{"formula": "CuNiS4", "sg": "C2/c", "xc": "r²SCAN+rVV10", "elastic constant (C46) [GPa]": -3.2}
{"formula": "GaScTe₂", "sg": "R3̄m", "xc": "r²SCAN+rVV10", "formation energy [eV/atom]": -0.92}